Computed values

1. Mg4CdTe5 (R3m): PBE0+SOC calculated band gap 2.93 eV
2. Co$_{2}$N (#58), +1.8% [001]/[100] shear strain: GGA-PBEsol calculated band gap 0.00 eV
3. Al$_{2}$S$_{2}$IBr (#8), +3.6% [010]/[100] shear strain: DSH calculated band gap 4.04 eV
4. AgLiCdSiS$_{4}$ (#82): AM05 calculated band gap 1.68 eV